Simulation summary

inverse trirutile MoCr₂O₆; r2SCAN+U, at 300 K with vibrations; volume at 300 K with vibrations by r2SCAN+U 10.41 Å³ per atom